At the WC level, the (001) face of tetragonal MgEr₂ (I4/mmm, #139) (6.6 Å thick layer) shows a net spin moment of 1.51 μB per atom.
According to DFT-PBEsol, Mn substituting for Ti in baddeleyite-type TiO2 (P21/c) (1 in 8) has a net spin magnetisation per cell of 3 μB and a maximum local spin moment of 2.448 μB.
According to DFT-r2SCAN, a Cu_Ni center (site 1 of 3) in trigonal IrCo₁₀Ni₃ (P3m1, #156) (Cu doping level: 16.7%) has a mean density of states in a window of roughly ±0.4 eV centred on EF of 0.809 states/eV per atom, a spin polarisation in the vicinity of the Fermi level of -63.02 %, a net spin magnetisation per cell of 41.15 μB and a maximum local spin moment of 2.080 μB.
According to DFT-HSE06, the (11-20) surface of SrLaPt2P2 (P-3m1) (4.1 Å film) (remark: doubtful: it includes the strain energy of another functional's geometry) has a surface energy per unit area of 1.14 J/m².
According to DFT-HSE06, a Sn_Ir center in cubic NaMgIrH₆ (F4̄3m, #216) (substituted fraction x = 1/4) has a calculated widest DOS gap near the Fermi level EF of 2.599 eV and a calculated HOMO-LUMO energy gap ΔEHL of 0.000 eV.
At the r2SCAN+SOC level, Be substituting for Co in L12 TaCo3 (Pm-3m) (4.17% Be) shows a mean density of states in a window of roughly ±0.4 eV centred on EF of 0.780 states/eV per atom.
At the DFT-r2SCAN level, Ag substituting for Cu (next to 2 Cu and 10 Pd) in Pd5Cu3 (Cmmm) (1 in 12) shows a mean density of states in a window of roughly ±0.4 eV centred on EF of 0.841 states/eV per atom.
According to r2SCAN+D3(BJ)-ATM, the (10-10) surface of Y2CuAl3 (P63/mmc) (4.8 Å film) has a surface energy per unit area of 1.40 J/m².
According to DFT-PBEsol, the (100) face of tetragonal Ga₅P₄As (I4̄m2, #119) (7.8 Å thick layer) has a surface energy per unit area of 0.83 J/m².
At the DFT-PBEsol level, a (10-10) film of Nb6CN2 (about 9 Å thick (on the ordered crystal's own axes)) shows a mean density of states in a window of roughly ±0.2 eV centred on EF of 0.688 states/eV per atom.
According to HSE06+D3, an atomically thin sheet of trigonal Hf₃S₅Te (P31m, #157) (2 layers thick) has a cleavage energy Ecl of 0.23 J/m².
At the DFT-r2SCAN level, a v_Si× center (6-fold site) in monoclinic LaRhSi₂ (P2₁/m, #11) (32-site supercell) shows an avg. 1NN radial relaxation around the defect (+ outward, − inward) of 0.063 Å and a max. displacement of host atoms of 0.209 Å.